DFT results

| Compound | Space group | System | Method | Remark | Result |
|---|---|---|---|---|---|
| Si(CH3)2(OC(CF3)(CHC(CF3)(O)))* → Si(CH3)(OC(CF3)(CHC(CF3)(O)))* + CH3* on the Ru(0001) surface | - | - | harmonic transition-state theory on optB88-vdW//rev-vdW-DF2 | the same calculation in rev-vdW-DF2 missed its lab check on barriers | log10 of the forward rate constant in s⁻¹ (200 °C) 9.6; log10 of the forward rate constant in s⁻¹ (300 °C) 10.2; log10 of the forward rate constant in s⁻¹ (400 °C) 10.6; log10 of the backward rate constant in s⁻¹ (300 °C, per site at unit coverages) 6.3 |
| cyclo[CH2CH2CH2CH2CH2CH2CH2CH2]/PtSi(011), Si-terminated (axes b < a < c) | - | - | detailed balance with unit sticking on r²SCAN+rVV10//rev-vdW-DF2 | the same calculation in rev-vdW-DF2 missed its lab check on binding energies | log10 of the desorption rate constant in s⁻¹ (200 °C) 9.9; log10 of the desorption rate constant in s⁻¹ (300 °C) 11.0; log10 of the desorption rate constant in s⁻¹ (400 °C) 11.7 |
| amorphous GaZnO_x (Ga/Zn = 2/1) | - | O atom (neighbours Ga at 1.85 Å (which has 4 O), Zn at 1.94 Å (4 O), Zn at 2.09 Å (4 O), Zn at 2.14 Å (2 O); 2.93 Å from the defect) at an O vacancy (charge 0; the missing O was bonded to 1 Ga and 2 Zn; nearest metals Zn at 1.3 Å, Ga at 1.8 Å, Zn at 2.8 Å, Ga at 3.0 Å and Zn at 3.1 Å) | LAK ΔSCF on r²SCAN geometries | not checked against measurements; a learned potential made the glass; includes a lasting rearrangement of the glass | core-level O 1s binding-energy shift (relative to its element's mean in the defect-free film) -0.01 eV |
| rearranged form of α-cristobalite SiO2(101) with NH2, after replacing 1.2 NH2 per nm² by Cl | - | 1.63 nm^2 surface supercell | r²SCAN+rVV10 | the surface is metastable, as it has a lower form | mean Bader charge before the modification (surface Si bonded to 1 Cl of the added atoms) 3.33 e; mean Bader charge after the modification (surface Si bonded to 1 Cl of the added atoms) 3.30 e; mean length of the intact back bonds to O before the modification (surface Si bonded to 1 Cl of the added atoms) 1.622 Å; mean length of the intact back bonds to O after the modification (surface Si bonded to 1 Cl of the added atoms) 1.608 Å |
| a-HfO2 with an OH site density of 6.7 sites/nm² | - | reaction O-H* + Hf(MeCp)2Me2 → O-Hf(MeCp)2Me* + CH4 (Hf(MeCp)2Me2 = dimethylbis(methylcyclopentadienyl)hafnium) at a full inhibitor layer of bis(dimethylamino)dimethylsilane (bound by SiMe2(NMe2)2 + H* → SiC4H12N* + C2H7N; 1.7 per nm²), 1.19 nm² slab cell, gas phase at 10 Pa | transition-state theory on r²SCAN+rVV10 | not checked against measurements; one patch of a glass that a learned potential made; with estimated vibrations | log10 of the reverse rate constant in s⁻¹ (250 °C) -14.9; Arrhenius activation energy of desorption of the gaseous product (250 °C) 0.19 eV; log10 of the prefactor of desorption of the gaseous product in s⁻¹ (250 °C) 12.9; log10 of the rate constant of desorption of the gaseous product in s⁻¹ (250 °C) 11.1; log10 of the reaction probability per collision (250 °C) -17.3 |
| ζ-Nb2O5 | - | H in an interstitial position (H_i) | DD-RSH-CAM | a lower state may be missing; not checked against measurements | emission width at 300 K (hole capture at charge 0) 0.70 eV |
| wurtzite AlN | No. 186 | Si in an interstitial position (Si_i), best-case growth conditions for incorporation, μ_Si = 0 eV with the elemental standard state as zero | r²SCAN with HSE06 band edges | a lower state may be missing; not checked against measurements | formation energy with Fermi level at valence band top (charge +1) 6.40 eV; formation energy with Fermi level at valence band top (charge 0) 9.82 eV; formation energy with Fermi level at valence band top (charge -1) 13.86 eV; formation energy with Fermi level at valence band top (charge -2) 18.64 eV; formation energy with Fermi level at valence band top (charge -3) 25.00 eV |
| CH3C(CH)OH* → CH3C(CH)O* + H* on Al/Co-terminated CoAl(110) | - | - | rev-vdW-DF2 | not checked against measurements | reaction energy (each species adsorbed separately) -0.69 eV |
| reduced-density amorphous InGaZnO4 (ρ = 5.24 g cm⁻³) | - | O atom (bonded to 1 In and 3 Zn; 2.84 Å from the defect) at an O vacancy (charge 0; the missing O was bonded to 1 Ga and 2 Zn; nearest metals Ga at 1.4 Å, Zn at 1.6 Å, Zn at 2.4 Å, Zn at 3.2 Å and In at 3.5 Å) | LAK on r²SCAN geometries | such values missed their lab check; a learned potential made the glass | quadrupole coupling C_Q of ¹⁷O -2.16 MHz |
| amorphous In-Ga-Zn-O (In:Ga:Zn = 2:1:3) | - | O atom (neighbours Zn at 1.92 Å (which has 4 O), Zn at 1.94 Å (4 O), Ga at 1.95 Å (5 O), Zn at 2.05 Å (5 O); 2.42 Å from the defect) at interstitial H (charge -1; as H on metal; nearest metals Ga at 1.6 Å, Ga at 2.0 Å, Zn at 2.6 Å, Zn at 3.1 Å and In at 3.3 Å) | HSE06 ΔSCF on r²SCAN geometries | not checked against measurements; a learned potential made the glass; usually not the lowest form at this charge; without the cell's charged background, about 0.2 eV higher per unit of positive charge | core-level O 1s binding-energy shift (relative to its element's mean in the defect-free film) -0.24 eV |
| amorphous In-Ga-Zn oxide (In:Ga:Zn = 1:2:1) | - | O atom (neighbours Zn at 1.90 Å (which has 4 O), In at 2.15 Å (5 O), In at 2.16 Å (6 O); 5.32 Å from the defect) at an O vacancy holding one H (charge 0; as H on metal; the missing O was bonded to 1 In and 2 Ga; nearest metals Ga at 1.9 Å, Ga at 1.9 Å, Zn at 3.0 Å, Ga at 3.1 Å and Ga at 3.2 Å) | HSE06 on r²SCAN geometries | a learned potential made the glass; this form is never the stable one in HSE06 | net s spin on the atom (in its PAW sphere) 0.008 electrons; net p spin on the atom (in its PAW sphere) 0.046 electrons |
| freestanding ZrO2 membrane with (-111) faces and 6 cation layers, derived from the monoclinic P21/c polymorph | - | adsorbate-free, 1 Sr substituted for Zr and 1 O removed per 44 Å² cell, Sr one cation layer below the outermost | r²SCAN+rVV10 | not checked against measurements | solution energy (taking up rock-salt SrO and giving off monoclinic ZrO2) 1.200 eV per Sr; change on doping in the vacuum-level step (face near the dopants minus far face) -0.17 eV |
| elementary step CHC(C)O* + * → CC(C)O* + H* on Mo(321) | - | - | rev-vdW-DF2 | this method missed its lab check | activation barrier from the adsorbed reactant 0.95 eV |
| zinc-blende GaAs | - | Er at the Ga position (Er_Ga), neutral charge state, defect density 1×10²⁰ cm⁻³ | PBEsol (partly with r²SCAN force constants) + T-matrix and Boltzmann transport | the same calculation in r2SCAN missed its lab check; from a small supercell, whose images affect the defect strongly | lattice thermal conductivity at 300 K (free paths limited by boundaries to 20 nm) 4.64 W/(m K); lattice thermal conductivity at 300 K (free paths limited by boundaries to 100 nm) 8.10 W/(m K); lattice thermal conductivity at 300 K (free paths limited by boundaries to 1000 nm) 12.0 W/(m K) |
| reaction MoF6(g) + 7 SiH3Cl(g) → MoSi2(s) + 3/2 SiF4(g) + 7/2 SiCl2(g) + 21/2 H2(g) | - | - | r²SCAN+rVV10//rev-vdW-DF2 | this method missed its lab check, putting depositions too far uphill | electronic reaction energy -2.77 eV; reaction free energy with each gas at 1 bar (200 °C) -7.29 eV; reaction free energy with each gas at 1 bar (300 °C) -8.12 eV; reaction free energy with each gas at 1 bar (400 °C) -8.97 eV |
| a-HfO2/a-InGaZnO4 interface with a nearby oxygen vacancy | - | 0.5 Å into the amorphous InGaZnO4 from interface 2, total charge +1, reaction: H in the O vacancy → the vacancy + H on a nearby anion | r²SCAN + harmonic transition-state theory | one path at one site in one model; only H's modes are counted; no tunnelling; not checked against measurements | kinetic isotope effect on the forward rate, hydrogen over deuterium (at 125 °C) 1.6; kinetic isotope effect on the forward rate, hydrogen over deuterium (at 400 °C) 1.5 |
| clean Si(001)-(2×1) | - | reaction Si3H8(g) → SiH(SiH3)2* + H* (dissociative adsorption) at neighbouring atoms of two dimers in one row (bare Si and bare Si), periodic surface cell, 2.36 nm² | transition-state theory on HSE06-D3(BJ)//r²SCAN+rVV10 | r2SCAN+rVV10 missed its lab check on barriers; a barrierless path may exist; a state with two lone dangling bonds may have a lower, spin-polarized form | log10 of the rate constant of crossing the barrier in s⁻¹ (from the adsorbed state, 800 °C) 10.3; log10 of the rate constant of crossing the barrier in s⁻¹ (from the adsorbed state, 1000 °C) 10.7 |
| In2O3 (Ia-3) doped with tungsten to 9.5×10²⁰ cm⁻³ (3.12% of the indium sites) | - | uncharged dopants in a regular array, each next to 6 oxygen atoms, r2SCAN lattice as before doping, point symmetry 2 at the dopant, SOC ignored | DFT (r2SCAN) | not checked against measurements; another form is close in energy, and other methods may prefer it | magnetic moment per dopant 1.88 μB; magnetic moment on W 1.42 μB; magnetic moment on W's neighbors 0.03 μB |
| atomic H adsorbed on Ir(111) precovered with 5.0 P per nm² | - | 1.61 nm² cell | rev-vdW-DF2 | - | net Bader charge on the adsorbate -0.07 e; work function change on adsorption 0.01 eV; highest harmonic wavenumber of the adsorbate 2111 cm-1 |
| Pca2₁ Hf0.5Zr0.5O2 with 3.12% Mg on cation sites, compensated by vacancies on 1.56% of O sites | - | (001) film, ε_xx = ε_yy = +1%, single SQS cell (Zr16Hf15MgO63) | r²SCAN+rVV10 | - | density 7.895 g/cm³; effective polar phonon frequency 296 cm-1 |
| amorphous ZrO2 | - | reaction Zr-O + NH3 → Zr-NH2 + H-O of one molecule with one Zr-O bond, at one 2.02 Å bond picked as typical, with the attacked Zr bonded to 7 O, and the leaving O to 3 Zr at angles of 107° and 145° to the bond, in the product | r²SCAN+rVV10 | a learned potential made the glass; other bonds change too; the attacked bond doesn't fully break | distance from the attacked Zr to the leaving O 2.05 Å; distance from the attacked Zr to the molecule's N 2.25 Å; distance from the molecule's N to the transferred H 3.53 Å; distance from the leaving O to the transferred H 0.97 Å |
| perovskite-type SrTiO3 in which barium replaces 3 of the strontium atoms in 4 formula units | - | lowest arrangement found, (001) film at +2% biaxial strain, space group Pmm2, pseudocubic axes a ≤ b, single domain at 0 K and fixed strain | DFT (LDA) | the same calculation in r2SCAN+rVV10 missed its lab check; for one orientation of the dopants; the cell is polar, so this may be a frozen ferroelectric's response; omits the quantum motion that keeps real SrTiO3 non-polar | permittivity between fields of ±1 MV/cm (normal to the film) 90.9; polarization induced by 1 MV/cm (normal to the film) 7.96 μC/cm²; energy density stored at 1 MV/cm (normal to the film) 3.78 J/cm³ |
| gas-phase dissociative electron attachment e⁻ + Re(O)Me → ReMe⁻ + O | - | - | ωB97M-V//ωB97X-D3(BJ) | not checked against measurements; includes a large, rough spin-orbit shift | thermochemical threshold energy at 0 K 5.79 eV |
| Ga2O3 (bulk) | C2/m | etch reaction 1/2 Ga2O3(s) + 3 HCl(g) + 2 CO(g) → GaCl3(CO)2(g) + 1.5 H2O(g) | r²SCAN+rVV10 | - | overall reaction energy per atom removed -0.55 eV |